Calculated properties

Crystal & Symmetry & Case & Theory & Result \\
\hline
NbTi$_3$Si$_2$ & No. 42 & - & LDA & electronic DOS in a window of about ±0.4 eV centered on the Fermi energy 0.628 states/eV per atom \\
TaTi$_5$Sb$_2$ & No. 115 & neutral Ti-on-Sb antisite, 32 atoms per supercell, pure elements as reference & r²SCAN & ΔE$_f$ 1.4 eV \\
OsRuTe$_4$ & No. 10 & - & r²SCAN+D3(BJ)-ATM & theoretical widest DOS gap near the Fermi level E$_F$ 0.639 eV; theoretical E$_{gap}$ (HOMO-LUMO) 0.639 eV \\
Y$_2$SrF$_8$ & No. 123 & - & GGA-PBEsol & cell length a 5.356 Å; c-axis lattice parameter 5.822 Å \\
CsKUBr6 & F-43m & - & PBEsol+U+SOC & largest local magnetic moment (spin contribution) 1.598 μ_B; largest orbital moment magnitude on any atom 3.617 μ_B \\
Ca$_3$PClBr$_2$ & No. 123 & - & QSGW & theoretical E$_{gap}$ 4.0 eV \\
Y6GaAs2 & - & (10-10) film, about 14 Å thick (on the ordered crystal's own axes) & GGA-PBEsol & electron work function 3.0 eV \\
(100) Sc$_3$As$_2$Se surface & No. 71 & film 7.6 angstroms in thickness & r²SCAN & electron work function 3.7 eV \\